[r2SCAN+rVV10] gold(I) sulfate (I4₁/a, No. 88): crystallographic density Dx = 8.06 g/cm³, energy above the convex hull of competing phases = 86 meV per atom, cohesive energy per atom = 3.88 eV per atom